Simulation summary

anatase TiO2 in #141 by DFT-PBE -> enthalpy of formation -3.1 eV per atom [expt.: formation enthalpy = -938.7 kJ/mol, or -3.243 eV/atom (anatase, 298 K)]
RbKH4N2 in #6 by AM05 (remark: doubtful: it includes the strain energy of another functional's geometry) -> enthalpy of formation -0.3 eV per atom
TiNbGe2 in #166 by SevenNet-l3i5 (machine-learned potential) -> enthalpy of formation -0.3 eV per atom
MoSiC2 in #156 by PET-MAD-S 1.6 (machine-learned potential) -> enthalpy of formation 0.1 eV per atom
MoWO6 in P4mm by LAK -> enthalpy of formation -2.3 eV per atom
Ti3Al in P63/mmc by LAK (remark: doubtful: it includes the strain energy of another functional's geometry) -> enthalpy of formation -0.3 eV per atom [expt.: formation enthalpy = -101.2 kJ/mol, or -0.26222 eV/atom (from fcc Al and alpha-Ti)]
ScCu2AlO4 in C2/m by DFT (LDA) (remark: doubtful: it includes the strain energy of another functional's geometry) -> enthalpy of formation -2.4 eV per atom
Si3GePb2 in #22 by DFT-r2SCAN -> enthalpy of formation 0.5 eV per atom
SnGeSi14 in #38 by SevenNet-0 (machine-learned potential) -> enthalpy of formation 0.0 eV per atom
LaRe2SiC in #63 by PET-OMat-S (machine-learned potential) -> enthalpy of formation -0.4 eV per atom
Zr2PbSiO8 in #119 by DFT-PBE (remark: doubtful: it includes the strain energy of another functional's geometry) -> enthalpy of formation -2.4 eV per atom
nevskite (BiSe) by rVV10 (remark: doubtful: it includes the strain energy of another functional's geometry) -> enthalpy of formation -0.3 eV per atom [expt.: formation enthalpy = -44 kJ/mol (298.15 K, solution calorimetry)]